Q: What does r2SCAN meta-GGA give for CaPb2O3 (Pnma)?
A: The volume is 19.6 Å³ per atom.

Task: estimate the r2SCAN+rVV10 result for RhTa3S6 (P6322).
Answer: volume 17.1 Å³ per atom

Task: estimate the r2SCAN+rVV10 result for CsSbI4 (C2/c).
Answer: volume 47.3 Å³ per atom

Task: estimate the r2SCAN meta-GGA result for TaZr3ScC5 (R3m).
Answer: volume 12.6 Å³ per atom